First-principles data

We ran DD-PBE0 on HSE06 geometries on Tc on Zn's site in wurtzite ZnO (space group P63mc) (charge +1, spin 2, about Cs symmetry, nucleus: Zn with 4 O at 1.95 to 2.01 Å, 3.06 Å from the atom with the most spin) and found that its ⁶⁷Zn quadrupolar coupling constant CQ is 17.4 MHz and its Voronoi spin population of the atom is 0.005 electrons.
When the complex formed by substitutional Li on the Ga site and substitutional Zn on the Ga site in GaN (charge -1, spin 1, about Cs symmetry, nucleus: Zn with 4 N at 2.00 to 2.03 Å, part of the defect, 3.29 Å from the atom with the most spin) is calculated with PBEsol on HSE06 geometries, the ⁶⁷Zn quadrupolar coupling constant CQ is 14.3 MHz and the Voronoi spin population of the atom is 0.040 electrons.